With DFT (r2SCAN), we obtain for LiYbCu2P2 (space group P-3m1) an a of 3.953 angstrom, a c-axis length of 6.532 angstrom, a ρ_calc of 6.931 g/cm³, an average nearest-neighbor distance of 2.451 angstrom and a shortest interatomic distance of 2.332 angstrom.